At the GGA-PBEsol level, a N atom occupying an O lattice site (N_O) (site 1 of 3) in orthorhombic V2O5 (Fdd2) (10% N) shows a net μ_spin per cell of 1 μB and a largest atomic spin magnetic moment of 0.537 μB. According to r2SCAN+rVV10, Se substituting for Al in beta-Al2TiO5 (Cmcm) (1 in 12) has a net μ_spin per cell of 1 μB and a largest atomic spin magnetic moment of 0.344 μB. According to AM05, Ru substituting for In in In2Si2O7 (C2/m) (1 in 6) has a net μ_spin per cell of 1 μB and a largest atomic spin magnetic moment of 0.789 μB. According to OFR2, a Bi atom occupying a Hf lattice site (Bi_Hf) in orthorhombic Ca2HfO4 (Pbam) (1 in 4) (remark: doubtful) has a net μ_spin per cell of 0.499 μB and a largest atomic spin magnetic moment of 0.090 μB. At the GGA-PBEsol level, an As atom occupying a S lattice site (As_S) (site 1 of 3) in monoclinic LiBa2GaS4 (P21/m) (1 in 16) shows a net μ_spin per cell of 1 μB and a largest atomic spin magnetic moment of 0.358 μB. According to MVS, a Re atom occupying a Ge lattice site (Re_Ge) in pyrite-type GeN2 (1 in 8) has a net μ_spin per cell of 3 μB and a largest atomic spin magnetic moment of 2.304 μB. At the DD-RSH-CAM level, V substituting for Zn in ilmenite-type ZnSnO3 (R-3) (25% V) shows a net μ_spin per cell of 3 μB and a largest atomic spin magnetic moment of 2.707 μB. According to GGA-PBEsol, a Ga atom occupying an Os lattice site (Ga_Os) in monoclinic Rb2OsF2Br4 (C2/m) (1 in 4) has a net μ_spin per cell of 7 μB and a largest atomic spin magnetic moment of 1.220 μB. At the PBEsol+D3(BJ) level, a Se atom occupying an I lattice site (Se_I) (site 3 of 4) in monoclinic Cs2HgI4 (P21) (1 in 16) shows a net μ_spin per cell of 1 μB and a largest atomic spin magnetic moment of 0.677 μB. According to BEEF-vdW, a neutral O interstitial in PbFe2HfO6 (Amm2) (30-atom cell) (remark: not the ground state) has a net μ_spin per cell of 30 μB and a largest atomic spin magnetic moment of 3.922 μB. According to vdW-DF2, a neutral Se interstitial (Se_i) in cubic Cs2SeCl6 (Fm-3m) (36-atom cell) (remark: doubtful) has a net μ_spin per cell of 0.249 μB and a largest atomic spin magnetic moment of 0.041 μB. According to vdW-DF-cx, a neutral Ti interstitial (Ti_i) in tetragonal ZrTi3O8 (P-4m2) (48-atom cell) (remark: doubtful: the moment doesn't fit the electron count, so bands are partly filled on this k-mesh) has a net μ_spin per cell of 1.168 μB and a largest atomic spin magnetic moment of 0.189 μB. According to GGA-PBEsol, the neutral Al vacancy (V_Al) (site 1 of 4) in monoclinic ScAlN2 (Pm) (32-atom cell) (remark: doubtful) has a net μ_spin per cell of 1 μB. According to DFT-LDA, a C atom occupying an O lattice site (C_O) (4-fold site) in post-perovskite MgGeO3 (1 in 30) has a net μ_spin per cell of 1.999 μB and a largest atomic spin magnetic moment of 0.766 μB. According to OFR2, the neutral As vacancy (V_As) (site 2 of 2) in monoclinic In3PAs2 (P21) (24-atom cell) (remark: doubtful: the moment doesn't fit the electron count, so bands are partly filled on this k-mesh) has a net μ_spin per cell of 0.662 μB and a largest atomic spin magnetic moment of 0.105 μB. At the r2SCAN-L level, the neutral O vacancy (V_O) (4-fold site) in trigonal BaMnS2O8 (P321) (36-atom cell) shows a net μ_spin per cell of 15 μB and a largest atomic spin magnetic moment of 4.580 μB. At the GGA-PBEsol level, the neutral F vacancy (V_F) in trigonal K2PdF6 (P-3m1) (27-atom cell) shows a net μ_spin per cell of 1 μB and a largest atomic spin magnetic moment of 0.514 μB. At the GGA-PBEsol level, a neutral Ba vacancy in KBaSb (P31m) (27-atom cell) (remark: doubtful: the moment doesn't fit the electron count, so bands are partly filled on this k-mesh) shows a net μ_spin per cell of 1.012 μB and a largest atomic spin magnetic moment of 0.238 μB. At the r2SCAN+D3(BJ) level, the neutral Cu vacancy (V_Cu) in monoclinic CuI2O6 (P21/m) (36-atom cell) shows a net μ_spin per cell of 1 μB and a largest atomic spin magnetic moment of 0.761 μB. According to r²SCAN, Mg substituting for Na in Rb2NaInF6 (Fm-3m) (1 in 4) (remark: doubtful) has a net μ_spin per cell of 0.407 μB and a largest atomic spin magnetic moment of 0.023 μB. At the GGA-PBEsol level, an Ag atom occupying a Sn lattice site (Ag_Sn) in Ruddlesden-Popper Ba2SnO4 (I4/mmm) (1 in 5) shows a net μ_spin per cell of 1 μB and a largest atomic spin magnetic moment of 0.306 μB. According to optPBE-vdW, a Sn atom occupying a Mn lattice site (Sn_Mn) in NaMnSi2O6 pyroxene (1 in 4) has a net μ_spin per cell of 13 μB and a largest atomic spin magnetic moment of 4.397 μB. At the TASK level, the neutral Ca vacancy (V_Ca) in cubic Ca6HfS8 (Fm-3m) (30-atom cell) (remark: doubtful: the moment doesn't fit the electron count, so bands are partly filled on this k-mesh) shows a net μ_spin per cell of 1.346 μB and a largest atomic spin magnetic moment of 0.124 μB. At the vdW-DF-C09 level, the neutral F vacancy (V_F) (site 3 of 3) in triclinic Cs3YF6 (P-1) (30-atom cell) shows a net μ_spin per cell of 1 μB and a largest atomic spin magnetic moment of 0.393 μB.